- Tl2AgFeBr6 (I4/m, #87): r2SCAN+rVV10 mean atomic volume 28.6 Å³/atom